DFT results

Crystal & Space group & Case & Functional & Remark & ¹⁷O Fermi contact term [MHz] & A_dip(¹⁷O) (A∥ = A_iso + 2A_dip) [MHz] & net unpaired spin inside the atomic Voronoi polyhedron [electrons] \\
\hline
InGaZnO₄ (IGZO) & P2/m, #10 & N-on-O substitution (N_{O}), Ga and Zn ordered in rows, charge +1, spin 1, on the O site with 2 Ga and 2 Zn at a mean 1.99 Å, about Cs symmetry, nucleus: O with 2 Ga at 1.88 to 1.94 Å and 1 Zn at 2.05 Å, 2.83 Å from the atom with the most spin, mean of 2 alike & PBEsol on HSE06 geometries & this charge is never the stable one & -4.56 & -5.71 & 0.073 \\